crystal  symmetry  theory  static dielectric constant κ  experiment
In2Se3  Cc  r2SCAN and r2SCAN+rVV10  11.3  In2Se3 (phase not stated): static permittivity 16.68
thallium vanadium sulfide (Tl₃VS₄)  I4̄3m  r2SCAN and r2SCAN+rVV10  19.4  -